Cu6Si2N [Fm-3m] by r2SCAN-L → formation energy 0.31 eV per atom
Sc3Ru2Zn [P4/mmm] by r2SCAN+D3(BJ) → formation energy -0.61 eV per atom